We ran HSE06 on r2SCAN geometries on an In atom (bonded to 5 O at 2.05 to 2.46 Å) in a-InGaZnO (In:Ga:Zn = 1:4:1) (melt-quench model no. 1, without defects) (remark: such values missed their lab check, which had only other elements; a learned potential made the glass) and found that its ¹¹⁵In NQCC (C_Q) is 207 MHz.

We ran BEEF-vdW on rescaled rev-vdW-DF2 geometries on Pd(100) with one Pd atom 3.9 Å below the surface replaced by F (remark: the same calculation in rev-vdW-DF2 missed its lab check on pure metals) and found that its E_sub (F from HF(g) − ½H₂(g), Pd to Pd(s)) is 2.46 eV.

We ran r2SCAN with HSE06 band edges on an interstitial C atom in cubic dysprosium oxide (Ia3̄, no. 206) (remark: a lower state may be missing) and found that its 0–0 transition energy for hole capture starting from charge state +1 is 3.00 eV, its dFC (hole capture, initial charge state +1) is 1.26 eV, its average phonon energy for hole capture in charge state +1 is 83 meV, its lower limit on the Huang–Rhys factor for hole capture by a center of charge +1 is 15.2, its classical hole capture barrier (q = +1) is 0.60 eV and its PL FWHM (300 K, hole capture, initial charge +1) is 0.79 eV.

When the reaction [C8H17S]* + Mo(CO)6 → [C8H17S]Mo(CO)5* + CO at a full inhibitor layer of 1-octanethiol (bound by OctSH + OH* → C8H17S* + H2O; 4.5 per nm²), less one molecule per cell, on amorphous Al2O3 with 7.2 OH per nm² (1.11 nm² cell, gas at 10 Pa) is calculated with transition-state theory on HSE06-D3(BJ)//r2SCAN+rVV10 (remark: not checked against measurements; an unconfirmed saddle; one patch of a glass that a learned potential made; the slab has a lower form; with estimated vibrations), the log₁₀ of the net reaction rate per surface site (s⁻¹) at 150 °C, side reactions ignored is -27.9, the log₁₀ of the net reaction rate per surface site (s⁻¹) at 250 °C, side reactions ignored is -22.7 and the log₁₀ of the net reaction rate per surface site (s⁻¹) at 350 °C, side reactions ignored is -19.0.

We ran r²SCAN on an In atom (bonded to 6 O at 2.09 to 2.37 Å) in amorphous InGaZnO4 (cooled at 3 K/ps) (defect-free, quenched sample 7) (remark: such values missed their lab check, which had only other elements; a learned potential made the glass) and found that its ¹¹⁵In NQCC (C_Q) is 126 MHz and its quadrupole asymmetry parameter η is 0.85.

We ran DD-r2SCAN on Ru on Ga's site in wurtzite GaN (P63mc) (net spin 3 μB at charge 0 and 4 μB at charge -1, in a metastable form at charge 0) (remark: a lower electronic state was found; the spin is unsure; such values missed their lab check) and found that its vertical emission energy for radiative electron capture at charge state 0 is 0.29 eV, its E_opt (vertical), electron photoionization to the conduction band from charge -1 is 1.84 eV, its vertical emission energy for recombination of a valence band hole with the defect in charge state -1 is 1.85 eV and its Franck-Condon photoionization energy for hole release from charge 0 is 3.40 eV.

When the reaction GeCl2(g) + Cl* → GeCl3* (insertion in a surface bond) at a surface Ge atom next to Si on 2×1-reconstructed silicon (001) surface passivated with chlorine (2.36 nm² surface cell) is calculated with rev-vdW-DF2//r2SCAN+rVV10 (remark: not checked against measurements), the reactant Ead (negative for exothermic adsorption) is -0.36 eV and the E(product) − E(separated reactants) is -0.47 eV.

When an interstitial Ta atom in 4H-silicon carbide (lowest-energy configuration for each charge state) is calculated with DD-r2SCAN (remark: not checked against measurements), the Ω_rel for q = +2 with EF at the valence-band maximum is 18.2 Å³, the relaxation volume for q = +2, EF at the CBM is 19.1 Å³, the linear strain dependence of the formation energy under in-plane biaxial tension on (001), defect charge +2, Fermi level pinned at the valence band edge is -481 meV/%, the strain derivative of the defect formation energy for uniaxial stress along [100] (tensile strain positive), charge state +2, EF at the VBM, minimum over defect orientations is -207 meV/% and the upper limit over orientations of the formation energy vs. tensile strain slope, uniaxial stress along [100], charge +2, Fermi energy at the valence band edge is -184 meV/%.